Computed values

Formula, Space group, Theory, Volume [Å³/atom]
Cu3LaO6Y2, C2/m, DFT (PBEsol), 15.9